Relaxed structures from a DFT study of the aqueous equilibrium [Au(SO4)(H2O)3]⁺ ⇌ [Au(SO4)(OH)(H2O)2] + H⁺; ligand, in any protonation state: sulfate

They can include metastable forms and fragments. Learned potentials proposed many of the starting structures.

A dissolved species (1 Au, 5 H, 7 O and 1 S atoms, singlet), relaxed in B3LYP-D4 in a continuum of water:
14
pbc="F F F"
Au 0.038 -0.779 0.087
O 0.513 0.845 1.112
S 0.729 2.222 0.319
O -0.545 2.479 -0.385
O 0.983 3.163 1.394
O 1.836 2.028 -0.603
O -0.436 -2.511 -0.927
O -1.593 0.156 -0.784
O 1.591 -1.694 0.829
H 0.031 -3.291 -0.566
H -1.386 1.145 -0.716
H 2.042 -1.045 1.399
H -1.391 -2.716 -0.881
H -2.412 -0.003 -0.277

A dissolved species (1 Au, 5 H, 7 O and 1 S atoms, singlet), relaxed in B3LYP-D4 in a continuum of water:
14
pbc="F F F"
Au 0.14 -0.797 0.468
O 1.049 0.819 -0.423
S 0.235 1.893 -1.154
O 1.146 2.837 -1.739
O -0.8 2.414 -0.294
O -0.437 1.12 -2.345
O -1.07 -1.008 -1.069
O -0.608 -2.346 1.396
O 1.501 -0.599 2.014
H -1.982 -1.058 -0.731
H -0.834 0.247 -1.978
H -1.199 -2.802 0.771
H 1.213 -1.056 2.827
H 1.645 0.337 2.257

A dissolved species (1 Au, 3 H, 6 O and 1 S atoms, singlet), relaxed in B3LYP-D4 in a continuum of water:
11
pbc="F F F"
Au 0.478 0.011 0.089
O -0.625 -0.627 -1.452
S -1.986 0.072 -1.039
O -1.449 0.728 0.263
O -2.979 -0.925 -0.751
O -2.342 1.064 -2.016
O 2.238 -0.767 -0.31
O 1.422 0.826 1.721
H 0.888 0.742 2.537
H 2.086 -1.495 -0.938
H 2.271 0.371 1.897

A dissolved species (1 Au, 5 H, 7 O and 1 S atoms, singlet), relaxed in B3LYP-D4 in a continuum of water:
14
pbc="F F F"
Au 0.654 0.449 -0.066
O -1.268 0.773 -0.411
S -2.344 -0.298 0.103
O -3.597 0.274 -0.35
O -2.199 -0.405 1.546
O -2.003 -1.561 -0.588
O 2.668 0.178 0.287
O 0.788 2.234 0.705
O 0.549 -1.438 -0.92
H -0.427 -1.704 -0.861
H 3.179 0.08 -0.541
H -0.122 2.577 0.746
H 3.061 0.938 0.762
H 1.06 -2.096 -0.413

A dissolved species with 12 outer waters (1 Au, 29 H, 19 O and 1 S atoms, singlet), relaxed in B3LYP-D4 in a continuum of water:
50
pbc="F F F"
Au 1.37 -0.577 -0.425
O 2.378 0.697 -1.652
S 1.955 1.04 -3.112
O 3.088 1.771 -3.662
O 0.731 1.86 -3.039
O 1.69 -0.23 -3.81
O 0.537 -1.628 -1.929
O 0.546 -1.814 0.865
O 2.129 0.56 1.054
H -0.475 -1.326 -1.906
H 0.928 -1.263 -2.78
H -0.137 -2.376 0.402
H 1.974 0.2 2.018
H 1.595 1.427 1.003
O 1.702 -0.191 3.446
H 1.903 -1.16 3.411
H 0.722 -0.148 3.423
O -3.215 -3.961 1.782
H -3.019 -4.84 2.139
H -3.077 -3.336 2.54
O 0.558 2.61 0.834
H 0.713 3.214 0.056
H 0.483 3.182 1.613
O -1.712 1.055 0.371
H -2.477 1.648 0.328
H -0.93 1.648 0.468
O -1.821 -0.772 -1.743
H -1.913 -0.196 -2.548
H -1.775 -0.136 -0.987
O -2.77 -2.16 3.782
H -2.15 -1.499 3.376
H -3.565 -1.655 4.013
O -1.462 -3.271 -0.207
H -1.914 -2.602 -0.749
H -2.104 -3.516 0.505
O 2.154 -2.816 2.806
H 1.672 -3.494 3.303
H 1.574 -2.595 2.036
O -0.992 -0.465 2.63
H -1.409 0.178 2.018
H -0.448 -1.012 2.006
O -1.707 0.848 -3.904
H -2.344 1.577 -3.945
H -0.852 1.267 -3.655
O 0.931 4.053 -1.398
H 0.769 3.332 -2.053
H 0.269 4.735 -1.587
O 3.615 4.3 -2.346
H 3.561 3.46 -2.842
H 2.723 4.378 -1.95

A dissolved species with 12 outer waters (1 Au, 29 H, 19 O and 1 S atoms, singlet), relaxed in B3LYP-D4 in a continuum of water:
50
pbc="F F F"
Au -0.225 0.194 -0.872
O 0.216 1.962 -0.054
S 0.358 3.255 -0.932
O -0.977 3.504 -1.52
O 0.75 4.273 0.032
O 1.357 2.995 -1.966
O -0.649 -1.603 -1.669
O -1.677 0.984 -2.094
O 1.133 -0.626 0.288
H 0.237 -2.057 -1.968
H -1.583 1.975 -2.065
H 1.185 -0.068 1.118
H -1.102 -2.194 -0.945
H -2.581 0.777 -1.653
O -1.633 1.265 2.373
H -1.986 1.511 3.242
H -2.017 1.927 1.743
O 3.325 -0.848 -1.216
H 2.574 -0.774 -0.566
H 4.012 -1.358 -0.762
O 1.536 -2.664 -2.437
H 1.654 -3.475 -1.879
H 2.245 -2.051 -2.136
O -3.05 -0.861 1.365
H -3.743 -1.088 2.003
H -2.508 -0.152 1.8
O 1.165 0.802 2.561
H 1.708 1.58 2.289
H 0.229 1.094 2.516
O -3.847 0.542 -0.804
H -3.649 -0.059 -0.037
H -4.633 0.188 -1.248
O 0.763 -3.127 1.235
H 0.92 -2.198 0.913
H 1.029 -3.14 2.166
O 2.808 2.864 1.642
H 2.164 3.495 1.268
H 3.226 2.468 0.841
O -2.915 2.901 0.55
H -2.305 3.239 -0.135
H -3.416 2.2 0.088
O -1.751 -2.961 0.18
H -0.947 -3.149 0.72
H -2.23 -2.25 0.674
O 3.754 1.933 -0.839
H 3.683 0.964 -0.988
H 2.992 2.308 -1.325
O 1.799 -4.759 -0.704
H 1.169 -5.478 -0.862
H 1.434 -4.26 0.067
